Calculated properties

| compound | space group | method | remark | N(E) within ~0.4 eV of EF [states/eV per atom] | DOS spin polarization near EF [%] | max. atomic spin moment ms [μB] |
|---|---|---|---|---|---|---|
| Cr3Pt12Al | P4/mmm | HISS | doubtful: the run may have ended in a false, metastable or unconverged electronic or spin state | 0.479 | 44.12 | 3.642 |